Relaxed structures from a DFT study of an As dangling bond (backed by two Ga) near the interface of Al2O3 on As-terminated GaAs(001)

They can include metastable forms and reference structures, such as a clean host or a free molecule. Learned potentials proposed many of the starting structures, and made any amorphous part.

A reaction's end (Al56As56Ga48H6NO78, net moment 1 μB), relaxed in r2SCAN:
245
Lattice="11.3358 0 0 0 11.3358 0 -0.0883 -0.3394 31.3893" pbc="T T T"
As 9.621 3.442 0.063
As 3.633 3.52 0.276
As 1.124 6.517 0.297
As 7.526 7.275 0.334
As 0.869 0.386 0.396
H 0.055 5.459 0.519
As 10.319 10.006 0.561
As 4.851 10.129 0.744
As 6.556 0.567 0.937
Ga 8.563 5.247 1.412
Ga 11.155 2.491 1.642
Ga 2.697 5.247 1.716
Ga 5.368 2.655 1.766
Ga 0.025 8.042 1.831
Ga 5.883 8.147 1.891
Ga 2.751 10.989 1.898
Ga 8.568 10.911 2.094
As 7.065 3.934 3.024
As 9.827 6.646 3.136
As 4.228 6.706 3.076
As 1.309 3.819 3.174
As 4.117 1.134 3.297
As 9.929 1.128 3.314
As 1.432 9.455 3.266
As 7.134 9.504 3.464
Ga 5.64 5.284 4.517
Ga 8.398 2.529 4.597
Ga 11.258 5.262 4.574
Ga 2.85 8.034 4.637
Ga 2.701 2.503 4.698
Ga 8.533 8.003 4.731
Ga -0.009 10.933 4.652
Ga 5.594 10.999 4.676
As 7.043 1.068 6.049
As 4.22 3.897 6.018
As 9.844 3.885 6.043
As 1.379 6.644 6.026
As 1.366 1.011 6.097
As 7.019 6.636 6.063
As 4.204 9.518 6.052
As 9.927 9.5 6.072
Ga 8.467 10.933 7.447
Ga 11.254 2.437 7.453
Ga 5.609 2.461 7.456
Ga 2.799 5.266 7.465
Ga 8.442 5.254 7.494
Ga -0.001 8.081 7.472
Ga 5.627 8.1 7.455
Ga 2.795 10.926 7.495
As 4.228 1.014 8.889
As 9.868 1.013 8.882
As 1.369 3.831 8.864
As 7.028 3.837 8.899
As 4.206 6.694 8.88
As 9.88 6.68 8.879
As 1.387 9.496 8.904
As 7.051 9.504 8.869
Ga 2.789 2.423 10.292
Ga 8.444 2.412 10.302
Ga 5.625 5.277 10.29
Ga 11.294 5.25 10.283
Ga 2.792 8.081 10.323
Ga 8.447 8.072 10.305
Ga 5.646 10.916 10.305
Ga 11.29 10.922 10.293
As 1.395 0.984 11.704
As 7.064 0.99 11.734
As 4.198 3.882 11.692
As 9.839 3.87 11.698
As 1.373 6.64 11.723
As 4.232 9.478 11.722
As 9.852 9.503 11.695
As 7.04 6.642 11.755
Ga 11.27 2.434 13.03
Ga 5.638 2.474 13.063
Ga 11.242 8.055 13.08
Ga 2.833 10.901 13.136
Ga 8.443 5.23 13.221
Ga 2.81 5.263 13.18
Ga 5.603 8.036 13.17
Ga 8.462 10.881 13.175
As 9.974 0.987 14.474
As 4.271 1.066 14.463
As 1.352 3.787 14.483
As 1.392 9.393 14.456
As 7.025 3.746 14.635
As 9.874 6.699 14.604
As 6.99 9.449 14.578
As 4.221 6.642 14.693
Ga 0.109 10.895 15.85
Ga 2.756 2.369 15.883
Ga 0.089 5.287 15.914
Ga 5.676 11.031 15.941
Ga 8.419 2.141 15.967
Ga 5.503 5.043 16.127
Ga 2.678 8.034 16.058
Ga 8.457 8.134 16.076
H 8.936 4.645 16.287
As 9.84 3.825 17.197
As 9.617 9.992 17.152
As 3.686 10.123 17.182
As 1.821 0.528 17.347
As 7.355 0.594 17.494
As 3.804 3.882 17.523
As 6.968 6.674 17.544
As 1.345 6.564 17.562
H 0.248 7.619 17.649
H 4.301 1.495 17.801
H 5.667 2.266 18.092
N 4.667 2.282 18.337
Al 8.629 5.313 18.701
Al 10.036 9.888 19.474
Al 4.27 10.325 19.545
O 9.749 6.17 19.727
Al 6.392 7.465 19.767
O 10.905 8.392 20.021
O 5.378 0.312 20.118
O 5.099 8.803 20.064
O 8.251 4.355 20.199
O 2.275 7.627 20.25
O 8.429 10.19 20.177
O 2.593 10.416 20.2
Al 4.464 1.95 20.29
O 2.669 2.055 20.267
Al 7.254 0.156 20.381
Al 1.47 0.647 20.448
Al 1.218 9.16 20.416
O 0.072 10.717 20.404
O 5.544 3.42 20.49
O 5.131 6.337 20.484
O 8.232 1.65 20.607
O 0.21 2.019 20.595
O 0.344 4.662 20.591
Al 1.541 5.985 20.581
Al 3.958 7.635 20.75
O 2.846 4.753 20.764
O 7.761 7.795 20.819
Al 7.257 3.137 20.894
Al 1.53 3.328 20.941
Al 9.915 4.804 20.977
Al 9.611 7.475 20.964
Al 4.582 4.787 21.172
Al 9.968 1.707 21.331
Al 7.88 9.27 21.924
O 9.701 3.315 22.127
O 4.423 1.794 22.212
O 9.736 6.105 22.202
O 9.615 8.938 22.204
O 1.077 9.129 22.191
O 7.221 10.949 22.178
O 1.762 0.679 22.292
O 1.331 6.409 22.402
Al 10.94 10.164 22.426
O 10.141 0.438 22.523
O 3.775 7.778 22.48
O 7.02 2.985 22.659
Al 3.452 0.494 22.933
O 1.481 3.493 22.869
O 4.826 4.618 22.882
O 4.168 10.324 22.943
Al 2.062 7.932 23.002
O 6.677 8.56 23.2
Al 4.936 8.883 23.297
Al 5.407 2.674 23.404
Al 8.575 3.112 23.481
Al 1.372 1.856 23.581
Al 1.314 5.129 23.625
Al 7.512 0.275 23.799
Al 9.533 5.99 23.92
O 11.204 10.371 24.218
O 8.647 1.59 24.278
O 5.997 0.987 24.363
O 8.507 4.567 24.419
O 2.8 1.201 24.463
O 8.746 7.435 24.488
Al 10.058 0.449 24.561
O -0.01 1.837 24.62
Al 4.585 5.108 24.607
O 11.114 5.422 24.62
O 2.732 5.669 24.571
O 8.657 10.455 24.596
O 2.045 8.492 24.673
O 4.931 3.362 24.94
Al 6.72 7.712 24.852
O 4.918 8.29 24.963
O 6.28 5.98 25.064
Al 9.111 8.929 25.372
Al 0.78 9.537 25.405
Al 3.467 9.048 25.819
Al 7.504 4.95 25.877
Al 5.612 0.411 25.996
O 4.259 10.633 25.957
Al 2.873 0.585 26.147
O 7.563 8.555 26.295
O 10.73 8.779 26.309
Al -0.001 2.022 26.401
Al 10.831 5.141 26.431
Al 2.694 6.079 26.36
O 1.927 10.379 26.375
O 10.316 0.554 26.512
O 4.107 5.072 26.483
O 9.025 5.666 26.649
Al 4.716 3.422 26.716
O 4.465 1.555 26.841
O 1.727 1.897 26.814
O 6.992 0.105 26.929
O 10.634 3.507 26.958
O 6.542 3.873 26.969
O 1.105 5.666 26.98
O 3.145 7.716 26.974
Al 7.712 8.41 28.017
Al 11.118 8.708 28.124
Al 10.341 0.351 28.279
O 3.742 3.175 28.428
Al 8.857 5.67 28.432
O 7.429 6.743 28.514
Al 6.945 0.167 28.646
Al 1.756 2.392 28.561
O 9.409 8.622 28.635
Al 4.446 1.416 28.746
O 11.22 1.806 28.725
Al 6.807 3.593 28.738
O 1.037 7.647 28.713
O 0.201 10.369 28.666
O 10.549 5.515 28.795
Al 2.961 7.728 28.769
O 8.478 4.031 28.888
Al 1.04 5.765 28.928
O 5.147 -0.22 28.997
O 6.234 1.952 29
O 8.811 0.043 29.113
O 2.667 0.911 29.079
Al 10.567 3.566 29.11
O 2.907 5.925 29.098
O 1.09 3.918 29.157
O 7.114 9.557 29.242
O 4.852 7.808 29.287
O 5.648 4.872 29.401
O 2.951 9.451 29.378
Al 3.891 4.507 29.643
Al 1.758 10.767 29.559
Al 4.768 9.563 29.737
Al 6.101 6.576 29.751
Al 8.809 9.765 29.959
H 6.849 0.395 30.871

A reaction's end (Al56As56Ga48H6NO78, net moment 1 μB), relaxed in r2SCAN:
245
Lattice="11.3358 0 0 0 11.3358 0 -0.0883 -0.3394 31.3893" pbc="T T T"
As 9.633 3.475 0.057
As 3.638 3.538 0.282
As 1.128 6.54 0.28
As 7.549 7.318 0.32
As 0.875 0.408 0.388
H 0.06 5.484 0.518
As 10.331 10.028 0.57
As 4.858 10.16 0.742
As 6.566 0.595 0.929
Ga 8.584 5.29 1.4
Ga 11.166 2.526 1.63
Ga 2.706 5.283 1.699
Ga 5.381 2.686 1.759
Ga 0.04 8.076 1.819
Ga 5.898 8.187 1.876
Ga 2.757 11.028 1.891
Ga 8.577 10.948 2.084
As 7.071 3.985 3.004
As 4.235 6.754 3.049
As 9.838 6.691 3.125
As 1.314 3.862 3.156
As 4.122 1.176 3.287
As 9.934 1.173 3.296
As 1.438 9.497 3.256
As 7.141 9.546 3.451
Ga 5.643 5.341 4.491
Ga 8.407 2.584 4.57
Ga 11.266 5.306 4.555
Ga 2.865 8.083 4.613
Ga -0.005 10.984 4.631
Ga 2.705 2.556 4.679
Ga 8.542 8.054 4.715
Ga 5.601 11.046 4.657
As 7.046 1.13 6.016
As 9.844 3.94 6.022
As 4.214 3.969 5.99
As 1.386 6.698 5.992
As 7.014 6.697 6.04
As 4.205 9.576 6.029
As 1.361 1.073 6.074
As 9.924 9.564 6.051
Ga 5.611 2.535 7.405
Ga 11.253 2.499 7.438
Ga 2.794 5.337 7.448
Ga 0.006 8.14 7.423
Ga 5.627 8.169 7.434
Ga 8.466 11.006 7.422
Ga 8.438 5.316 7.46
Ga 2.795 10.992 7.46
As 4.221 1.107 8.831
As 1.356 3.911 8.847
As 9.879 6.756 8.824
As 7.038 9.592 8.843
As 9.861 1.085 8.868
As 7.018 3.905 8.858
As 4.197 6.774 8.861
As 1.38 9.56 8.854
Ga 5.616 5.345 10.248
Ga 8.459 8.157 10.24
Ga 11.288 10.97 10.25
Ga 2.797 2.506 10.252
Ga 8.428 2.498 10.276
Ga 11.263 5.335 10.252
Ga 2.781 8.178 10.294
Ga 5.634 11.04 10.256
As 1.396 1.048 11.63
As 7.049 1.085 11.717
As 4.202 3.956 11.666
As 9.798 3.97 11.676
As 1.348 6.732 11.679
As 7.058 6.723 11.667
As 4.197 9.64 11.666
As 9.842 9.571 11.665
Ga 11.253 2.48 12.918
Ga 5.639 8.193 12.979
Ga 5.655 2.585 13.075
Ga 2.77 5.338 13.111
Ga 11.215 8.114 13.061
Ga 2.813 11.046 13.147
Ga 8.465 10.976 13.135
Ga 8.393 5.338 13.223
As 9.922 1.132 14.413
As 1.297 3.822 14.362
As 4.237 6.859 14.437
As 1.284 9.553 14.425
As 4.269 1.22 14.505
As 6.996 9.508 14.494
As 9.844 6.775 14.62
As 6.975 3.9 14.686
Ga 11.149 5.078 15.84
Ga 2.772 8.251 15.829
Ga 0.037 11.101 15.841
Ga 2.703 2.566 15.927
Ga 5.732 11.083 15.867
Ga 8.552 2.398 16.019
Ga 5.399 5.389 16.004
Ga 8.408 8.209 16.061
H 5.591 2.684 16.715
As 1.782 6.206 16.902
As 3.682 10.223 17.081
As 9.461 10.192 17.142
As 1.821 0.651 17.344
As 7.529 0.562 17.427
As 10.129 3.583 17.431
As 3.51 4.494 17.379
As 7.034 6.639 17.511
N 5.601 2.327 17.665
H 4.721 1.834 17.794
H 5.603 3.12 18.3
H 1.302 6.51 18.299
Al 8.688 5.124 18.62
Al 4.171 10.221 19.446
Al 9.945 9.924 19.492
O 9.718 6.067 19.694
Al 6.355 7.398 19.717
O 10.815 8.37 19.878
O 4.997 8.694 19.943
O 5.199 0.193 20.038
O 8.306 10.146 20.146
O 2.502 10.265 20.123
O 8.218 4.211 20.151
O 2.174 7.462 20.22
O 2.808 1.955 20.293
Al 7.273 0.255 20.409
O 5.437 3.33 20.414
Al 1.12 9.058 20.371
O 0.025 10.675 20.437
Al 1.536 0.553 20.481
O 5.113 6.264 20.459
O 8.561 1.543 20.569
Al 4.556 1.764 20.606
O 0.373 4.603 20.623
O 0.367 1.958 20.652
Al 7.249 2.868 20.747
Al 3.893 7.531 20.679
O 2.859 4.698 20.847
Al 1.537 5.888 20.827
O 7.723 7.74 20.767
Al 9.896 4.717 20.95
Al 9.556 7.405 20.888
Al 1.617 3.258 20.954
Al 4.614 4.715 21.18
Al 10.126 1.666 21.371
Al 7.85 9.253 21.841
O 9.808 3.283 22.148
O 9.59 8.908 22.117
O 9.74 6.06 22.162
O 1.032 9.02 22.153
O 7.233 10.938 22.191
O 1.841 0.583 22.327
O 4.457 1.7 22.381
O 3.748 7.719 22.418
Al 10.929 10.095 22.433
O 1.327 6.355 22.539
O 10.254 0.41 22.593
O 7.061 2.885 22.578
O 1.537 3.426 22.913
O 4.889 4.553 22.891
Al 2.066 7.911 23.023
O 4.171 10.223 22.985
Al 3.481 0.393 23.062
O 6.692 8.494 23.151
Al 4.95 8.774 23.261
Al 8.603 3.063 23.417
Al 5.509 2.624 23.456
Al 1.402 1.782 23.599
Al 1.341 5.037 23.723
Al 7.548 0.243 23.808
Al 9.558 5.93 23.891
O 11.198 10.251 24.238
O 8.685 1.561 24.267
O 6.044 0.947 24.411
O 8.512 4.513 24.377
O 2.8 1.13 24.533
O 8.79 7.395 24.461
Al 10.091 0.404 24.561
Al 4.636 5.06 24.617
O 2.785 5.596 24.61
O 8.683 10.421 24.602
O 0.033 1.773 24.654
O 11.121 5.355 24.651
O 2.086 8.474 24.681
Al 6.776 7.661 24.818
O 4.947 8.212 24.935
O 4.997 3.323 24.968
O 6.318 5.935 25.053
Al 9.159 8.889 25.353
Al 0.808 9.485 25.444
Al 3.523 8.987 25.81
Al 7.531 4.885 25.851
Al 5.642 0.357 26.029
O 4.286 10.577 25.988
Al 2.888 0.534 26.214
O 7.601 8.513 26.271
O 10.757 8.717 26.335
Al 0.019 1.974 26.426
Al 2.753 6.021 26.394
O 1.937 10.339 26.419
O 10.333 0.507 26.537
O 4.173 5.031 26.514
Al 10.846 5.109 26.473
O 9.026 5.615 26.625
Al 4.763 3.377 26.74
O 4.49 1.508 26.866
O 1.743 1.86 26.858
O 7.022 0.05 26.959
O 10.65 3.463 26.987
O 6.587 3.828 26.982
O 1.152 5.61 26.978
O 3.188 7.674 26.977
Al 7.73 8.398 27.997
Al 11.133 8.672 28.142
Al 10.351 0.31 28.305
O 3.783 3.147 28.446
Al 8.864 5.655 28.402
O 7.444 6.73 28.5
Al 1.758 2.358 28.598
O 9.42 8.593 28.647
Al 6.968 0.136 28.672
O 10.572 5.512 28.712
O 1.067 7.615 28.707
O 0.215 10.332 28.692
Al 4.471 1.396 28.769
O 11.227 1.768 28.755
Al 6.843 3.568 28.752
Al 2.983 7.705 28.771
O 8.512 4.018 28.891
Al 1.067 5.735 28.915
O 5.167 -0.239 29.015
O 6.264 1.929 29.017
O 8.823 0.004 29.146
O 2.69 0.886 29.105
Al 10.567 3.539 29.079
O 2.933 5.895 29.089
O 1.091 3.894 29.168
O 7.119 9.523 29.241
O 4.864 7.784 29.298
O 5.689 4.854 29.415
O 2.969 9.426 29.387
Al 3.929 4.49 29.643
Al 1.775 10.739 29.571
Al 6.128 6.566 29.745
Al 4.787 9.541 29.742
Al 8.807 9.713 29.98
H 6.857 0.426 30.864

A reaction's end (Al56As56Ga48H6NO78, net moment 1 μB), relaxed in r2SCAN:
245
Lattice="11.3358 0 0 0 11.3358 0 -0.0883 -0.3394 31.3893" pbc="T T T"
As 9.633 3.471 0.057
As 3.628 3.551 0.285
As 1.123 6.547 0.285
As 7.529 7.304 0.342
As 0.865 0.407 0.386
H 0.052 5.49 0.503
As 10.317 10.032 0.576
As 4.843 10.159 0.743
As 6.546 0.597 0.935
Ga 8.563 5.277 1.402
Ga 11.147 2.52 1.641
Ga 2.687 5.284 1.707
Ga 5.355 2.684 1.765
Ga 0.017 8.072 1.821
Ga 5.873 8.181 1.883
Ga 2.735 11.023 1.893
Ga 8.551 10.946 2.087
As 7.043 3.981 3.014
As 9.809 6.687 3.129
As 4.204 6.756 3.065
As 1.289 3.863 3.165
As 4.091 1.175 3.293
As 9.903 1.17 3.308
As 1.408 9.496 3.262
As 7.111 9.547 3.46
Ga 5.61 5.336 4.499
Ga 8.367 2.579 4.579
Ga 11.231 5.303 4.562
Ga 2.825 8.082 4.625
Ga 11.296 10.977 4.639
Ga 2.67 2.55 4.686
Ga 8.509 8.048 4.718
Ga 5.563 11.045 4.662
As 6.995 1.134 6.03
As 9.801 3.941 6.031
As 4.172 3.967 6.001
As 1.34 6.699 6.005
As 6.976 6.697 6.048
As 4.16 9.58 6.04
As 1.319 1.071 6.084
As 9.886 9.557 6.061
Ga 5.555 2.536 7.427
Ga 11.202 2.494 7.441
Ga 11.294 8.133 7.444
Ga 5.58 8.167 7.436
Ga 8.418 11.003 7.417
Ga 2.745 5.332 7.453
Ga 8.391 5.314 7.472
Ga 2.745 10.99 7.474
As 6.989 9.596 8.841
As 4.154 1.11 8.858
As 9.8 1.082 8.87
As 1.297 3.91 8.852
As 6.962 3.913 8.879
As 9.824 6.75 8.851
As 4.144 6.777 8.863
As 1.327 9.562 8.876
Ga 8.393 8.163 10.248
Ga 2.709 2.507 10.275
Ga 8.367 2.488 10.283
Ga 11.204 5.314 10.274
Ga 5.554 5.36 10.263
Ga 2.734 8.173 10.306
Ga 5.585 11.037 10.258
Ga 11.215 10.969 10.258
As 1.281 1.058 11.66
As 6.986 1.082 11.733
As 9.729 3.943 11.701
As 4.134 3.96 11.666
As 1.292 6.726 11.684
As 6.984 6.755 11.689
As 4.161 9.638 11.674
As 9.766 9.577 11.684
Ga 11.124 2.445 13.015
Ga 5.589 8.221 13.049
Ga 5.579 2.586 13.071
Ga 2.71 5.336 13.119
Ga 11.147 8.108 13.053
Ga 2.748 11.051 13.101
Ga 8.316 5.338 13.2
Ga 8.392 10.975 13.167
As 1.226 3.819 14.37
As 1.253 9.548 14.367
As 4.15 1.241 14.469
As 4.175 6.854 14.463
As 9.741 1.116 14.562
As 9.78 6.746 14.593
As 6.939 9.562 14.597
As 6.87 3.943 14.66
Ga 11.073 5.057 15.842
Ga 2.69 8.242 15.825
Ga 0.046 11.091 15.806
Ga 2.631 2.57 15.933
Ga 5.53 11.124 15.864
Ga 5.333 5.372 16.028
Ga 8.303 2.504 16.109
Ga 8.351 8.133 16.074
As 1.708 6.19 16.909
As 9.823 9.789 17.133
As 3.57 10.202 17.091
As 1.753 0.65 17.348
As 10.062 3.545 17.421
As 3.445 4.481 17.394
As 7.011 6.592 17.527
As 6.863 0.967 17.587
H 4.507 1.75 17.643
H 5.442 2.985 18.101
N 5.281 1.992 18.261
H 1.25 6.501 18.31
Al 8.713 5.129 18.642
Al 4.178 10.163 19.444
Al 9.986 9.907 19.534
O 9.765 6.074 19.684
Al 6.373 7.385 19.732
O 10.858 8.352 19.908
O 4.996 8.635 19.88
O 5.235 0.013 20.106
O 8.334 10.149 20.102
O 2.511 10.247 20.103
O 2.867 1.952 20.212
O 8.295 4.222 20.17
O 2.202 7.448 20.212
Al 4.71 1.792 20.299
O 5.556 3.465 20.415
Al 1.154 9.046 20.377
O 0.049 10.674 20.444
Al 7.301 0.223 20.46
Al 1.594 0.562 20.457
O 8.596 1.549 20.538
O 5.156 6.271 20.497
O 0.41 1.957 20.628
O 0.421 4.591 20.599
H 6.433 1.559 20.743
Al 3.915 7.508 20.683
Al 7.3 2.925 20.803
O 2.905 4.703 20.839
Al 1.574 5.877 20.826
O 7.756 7.74 20.762
Al 1.69 3.241 20.919
Al 9.956 4.713 20.949
Al 9.594 7.397 20.892
Al 4.656 4.723 21.195
Al 10.161 1.667 21.344
Al 7.882 9.234 21.857
O 9.858 3.278 22.148
O 9.623 8.914 22.105
O 4.538 1.749 22.234
O 9.788 6.059 22.159
O 1.066 9.019 22.155
O 7.31 10.922 22.206
O 1.907 0.599 22.286
O 3.774 7.737 22.415
Al 10.968 10.105 22.419
O 1.365 6.351 22.534
O 10.286 0.417 22.579
O 7.122 2.929 22.613
O 1.588 3.427 22.891
O 4.914 4.57 22.907
Al 3.59 0.455 22.958
Al 2.096 7.91 23.024
O 4.204 10.244 23.003
O 6.719 8.488 23.15
Al 4.976 8.791 23.261
Al 5.513 2.672 23.385
Al 8.664 3.066 23.434
Al 1.47 1.778 23.568
Al 1.387 5.028 23.71
Al 7.589 0.25 23.821
Al 9.603 5.936 23.887
O 11.238 10.257 24.221
O 8.734 1.562 24.28
O 6.069 0.937 24.381
O 8.572 4.519 24.39
Al 10.14 0.406 24.544
O 2.89 1.151 24.477
O 8.83 7.399 24.455
O 0.099 1.765 24.628
Al 4.671 5.06 24.627
O 11.166 5.354 24.641
O 2.818 5.595 24.611
O 8.726 10.421 24.606
O 2.112 8.461 24.683
Al 6.798 7.66 24.819
O 4.976 8.21 24.932
O 5.037 3.318 24.951
O 6.356 5.934 25.061
Al 9.19 8.889 25.353
Al 0.842 9.489 25.428
Al 3.551 8.992 25.804
Al 7.574 4.885 25.851
Al 5.674 0.36 26.001
O 4.324 10.574 25.988
Al 2.935 0.54 26.158
O 7.633 8.505 26.271
O 10.791 8.724 26.326
Al 0.072 1.978 26.395
Al 2.782 6.022 26.39
O 1.973 10.354 26.389
O 10.384 0.517 26.52
O 4.201 5.024 26.515
Al 10.883 5.104 26.453
O 9.069 5.62 26.633
Al 4.8 3.369 26.719
O 1.792 1.858 26.838
O 7.052 0.057 26.939
O 4.526 1.509 26.851
O 10.697 3.46 26.97
O 6.62 3.828 26.976
O 1.178 5.615 26.978
O 3.216 7.676 26.974
Al 7.764 8.39 27.998
Al 11.166 8.676 28.13
Al 10.39 0.325 28.284
O 3.804 3.138 28.442
Al 8.899 5.646 28.409
O 7.481 6.726 28.516
Al 1.805 2.363 28.58
O 9.457 8.594 28.641
Al 6.996 0.135 28.65
Al 4.498 1.386 28.748
Al 6.869 3.563 28.744
O 10.603 5.497 28.74
O 1.092 7.615 28.704
O 0.242 10.337 28.682
O -0.067 1.773 28.755
Al 3.006 7.706 28.766
O 8.54 4.009 28.886
Al 1.093 5.735 28.91
O 5.197 -0.247 29.005
O 6.288 1.924 29.008
O 8.858 0.022 29.123
O 2.719 0.887 29.111
Al 10.61 3.536 29.081
O 2.958 5.899 29.093
O 1.132 3.894 29.164
O 7.163 9.531 29.233
O 4.89 7.79 29.294
O 5.709 4.848 29.409
O 2.984 9.427 29.384
Al 3.949 4.485 29.636
Al 1.795 10.747 29.566
Al 6.146 6.562 29.743
Al 4.796 9.545 29.74
Al 8.85 9.737 29.953
H 6.839 0.429 30.872

A reaction's end (Al56As56Ga48H6NO78, net moment 1 μB), relaxed in r2SCAN:
245
Lattice="11.3358 0 0 0 11.3358 0 -0.0883 -0.3394 31.3893" pbc="T T T"
As 9.626 3.444 0.062
As 3.645 3.513 0.266
As 1.137 6.514 0.287
As 7.538 7.276 0.315
As 0.878 0.376 0.389
H 0.069 5.456 0.511
As 10.328 9.997 0.551
As 4.861 10.121 0.735
As 6.569 0.558 0.928
Ga 8.577 5.25 1.407
Ga 11.169 2.487 1.63
Ga 2.71 5.241 1.706
Ga 5.384 2.65 1.757
Ga 0.041 8.037 1.825
Ga 5.899 8.141 1.879
Ga 2.765 10.983 1.89
Ga 8.583 10.904 2.086
As 7.084 3.929 3.017
As 9.846 6.641 3.132
As 4.247 6.698 3.065
As 1.328 3.81 3.165
As 4.138 1.126 3.29
As 9.95 1.121 3.303
As 1.451 9.448 3.26
As 7.153 9.495 3.454
Ga 5.662 5.279 4.508
Ga 8.425 2.525 4.587
Ga 11.281 5.253 4.568
Ga 2.875 8.027 4.628
Ga 0.014 10.929 4.644
Ga 2.726 2.498 4.691
Ga 8.555 7.999 4.725
Ga 5.619 10.991 4.669
As 7.076 1.058 6.037
As 4.249 3.891 6.011
As 9.874 3.873 6.041
As 1.407 6.633 6.016
As 4.232 9.508 6.046
As 1.395 1.003 6.089
As 7.044 6.627 6.057
As 9.953 9.494 6.064
Ga 5.649 2.455 7.44
Ga 8.501 10.928 7.444
Ga 11.292 2.428 7.455
Ga 8.471 5.246 7.486
Ga 2.828 5.257 7.46
Ga 0.028 8.074 7.458
Ga 5.655 8.091 7.454
Ga 2.826 10.918 7.486
As 4.266 1.013 8.868
As 9.913 0.998 8.885
As 1.409 3.822 8.87
As 7.068 3.821 8.894
As 4.237 6.679 8.879
As 9.915 6.672 8.865
As 1.42 9.483 8.893
As 7.084 9.498 8.866
Ga 2.849 2.416 10.292
Ga 8.503 2.41 10.301
Ga -0.009 5.249 10.276
Ga 5.654 5.251 10.282
Ga 2.817 8.067 10.317
Ga 8.486 8.063 10.291
Ga 0.004 10.905 10.299
Ga 5.679 10.924 10.288
As 1.464 0.969 11.699
As 7.11 0.988 11.718
As 4.245 3.867 11.717
As 9.901 3.864 11.707
As 1.406 6.626 11.73
As 7.083 6.615 11.724
As 4.25 9.491 11.694
As 9.905 9.471 11.697
Ga 0.057 2.457 13.025
Ga 5.722 2.475 13.082
Ga 5.621 8.022 13.081
Ga 11.275 8.016 13.113
Ga 8.514 10.876 13.136
Ga 2.822 5.238 13.2
Ga 8.483 5.222 13.219
Ga 2.876 10.889 13.165
As 10.032 1.012 14.401
As 4.368 1.043 14.473
As 1.393 9.394 14.492
As 7.037 9.397 14.482
As 1.421 3.767 14.565
As 9.919 6.63 14.641
As 4.23 6.702 14.624
As 7.101 3.76 14.662
Ga 0.143 10.992 15.825
Ga 5.765 10.932 15.882
Ga 8.691 2.289 15.96
Ga 2.92 2.352 15.956
Ga -0.026 5.106 16.041
Ga 5.525 5.141 16.019
Ga 8.432 8.06 15.997
Ga 2.681 8.01 16.077
As 9.543 10.011 17.09
As 3.741 10.117 17.155
As 7.694 0.32 17.34
As 1.883 0.545 17.355
As 3.904 4.017 17.432
As 10.11 3.559 17.494
As 7.031 6.635 17.522
As 1.342 6.504 17.558
H 0.256 7.564 17.692
H 7.664 2.844 18.055
H 6.205 2.153 18.282
H 6.306 3.758 18.298
N 6.801 2.914 18.596
Al 8.769 5.263 18.62
Al 10.047 9.916 19.448
Al 4.291 10.355 19.502
O 9.802 6.186 19.688
Al 6.403 7.446 19.739
O 5.377 0.428 20.038
O 10.901 8.424 19.979
O 5.122 8.829 20.047
O 8.235 4.442 20.21
O 2.271 7.658 20.229
O 8.455 10.167 20.168
O 2.632 10.436 20.198
O 2.704 2.052 20.26
O 0.105 10.739 20.313
Al 7.316 0.15 20.366
Al 1.489 0.651 20.442
Al 1.226 9.187 20.387
O 5.335 3.367 20.527
Al 1.507 6.009 20.529
O 5.113 6.342 20.453
O 8.289 1.63 20.557
Al 4.405 1.875 20.616
O 0.26 2.02 20.615
Al 7.176 3.107 20.57
O 0.331 4.672 20.6
O 2.804 4.779 20.744
Al 3.957 7.663 20.715
O 7.763 7.787 20.797
Al 1.521 3.353 20.926
Al 9.616 7.474 20.926
Al 9.896 4.807 20.959
Al 4.521 4.81 21.172
Al 9.991 1.721 21.298
Al 7.876 9.243 21.913
O 9.731 3.319 22.094
O 7.199 10.929 22.137
O 9.728 6.119 22.176
O 9.615 8.927 22.193
O 1.073 9.152 22.164
O 1.765 0.662 22.299
O 4.367 1.729 22.372
O 1.312 6.43 22.378
Al 10.928 10.149 22.441
O 10.161 0.428 22.482
O 6.979 2.937 22.476
O 3.771 7.767 22.452
O 1.493 3.495 22.861
O 4.8 4.622 22.878
Al 3.392 0.418 23.046
Al 2.055 7.942 22.974
O 4.168 10.291 22.955
O 6.677 8.542 23.189
Al 8.504 3.113 23.342
Al 4.935 8.845 23.29
Al 5.446 2.69 23.395
Al 1.346 1.861 23.567
Al 1.296 5.14 23.594
Al 7.498 0.272 23.758
Al 9.504 5.971 23.888
O 8.626 1.602 24.184
O 11.189 10.373 24.222
O 8.451 4.544 24.344
O 6.005 0.979 24.364
Al 10.034 0.466 24.53
O 2.724 1.168 24.513
O 8.734 7.425 24.477
O -0.037 1.843 24.605
Al 4.572 5.106 24.601
O 11.089 5.408 24.593
O 2.712 5.675 24.554
O 2.042 8.512 24.646
O 8.645 10.46 24.565
Al 6.726 7.695 24.847
O 4.975 3.366 24.934
O 4.916 8.272 24.957
O 6.266 5.971 25.059
Al 9.103 8.93 25.35
Al 0.771 9.535 25.405
Al 7.486 4.911 25.836
Al 3.463 9.033 25.808
O 4.241 10.625 25.948
Al 5.604 0.4 25.99
Al 2.847 0.568 26.191
Al 2.675 6.066 26.344
O 7.561 8.559 26.281
O 10.717 8.773 26.297
Al -0.021 2.019 26.382
Al 10.816 5.126 26.401
O 1.912 10.355 26.402
O 10.287 0.56 26.502
O 4.081 5.049 26.463
O 9.003 5.627 26.608
Al 4.715 3.41 26.71
O 4.452 1.545 26.834
O 1.696 1.885 26.828
O 6.978 0.09 26.93
O 10.623 3.5 26.955
O 6.536 3.863 26.967
O 1.085 5.657 26.959
O 3.134 7.701 26.957
Al 7.705 8.411 28.003
Al 11.107 8.705 28.113
Al 10.322 0.349 28.272
O 3.746 3.171 28.421
Al 8.841 5.657 28.393
O 7.424 6.74 28.49
Al 6.933 0.159 28.646
Al 1.716 2.378 28.57
O 9.399 8.622 28.625
Al 4.437 1.418 28.746
O 11.193 1.801 28.741
Al 6.803 3.585 28.734
O 1.027 7.641 28.697
O 0.186 10.367 28.659
O 10.531 5.52 28.77
Al 2.952 7.719 28.754
O 8.476 4.021 28.878
Al 1.024 5.759 28.906
O 5.134 -0.222 28.997
O 6.229 1.945 28.997
O 8.796 0.033 29.112
O 2.653 0.904 29.067
Al 10.541 3.567 29.1
O 2.895 5.915 29.076
O 1.068 3.916 29.151
O 7.1 9.547 29.236
O 4.845 7.797 29.275
O 5.648 4.871 29.393
O 2.945 9.441 29.368
Al 1.749 10.754 29.549
Al 3.888 4.504 29.63
Al 6.103 6.574 29.736
Al 4.764 9.554 29.727
Al 8.797 9.752 29.957
H 6.863 0.386 30.862
